First-principles data

| Compound | Case | Functional | Remark | Result |
|---|---|---|---|---|
| hydroxylated (0001) surface of hexagonal La₂O₃ with 10.0 OH groups per nm² | I atom (in H2ISi; bonded to Si) of reacted SiH2I2 (split into H2ISi (on O) and I (on La)), areal coverage of 0.83 per square nanometer | HSE06 ΔSCF on r2SCAN+rVV10 geometries | not checked against measurements; one of several forms of this termination; the surface is metastable, as it has a lower form; other products may be lower; a little less sure, as it converged slowly | core-level I 3d5/2 binding-energy shift (relative to I bonded to Si in gaseous SiH2I2) -2.76 eV |
| adsorbate-free CoSi₂(111) cut to expose an intact Si-Co-Si sandwich layer | I atom (in I3Ti; bonded to Ti) of reacted TiI4 (split into I3Ti (on Co and Si) and I (on Co and Si)), areal coverage of 0.91 per square nanometer | r2SCAN ΔSCF on r2SCAN+rVV10 geometries | not checked against measurements; other products may be lower | core-level I 3d5/2 binding-energy shift (relative to I bonded to Ti in gaseous titanium tetraiodide, after adding the adsorbate-free surface's work function) -2.23 eV; initial-state part of the I 3d5/2 shift (relative to I bonded to Ti in gaseous titanium tetraiodide, after adding the adsorbate-free surface's work function) -0.33 eV; final-state (screening) part of the I 3d5/2 shift (relative to I bonded to Ti in gaseous titanium tetraiodide, after adding the adsorbate-free surface's work function) -1.90 eV |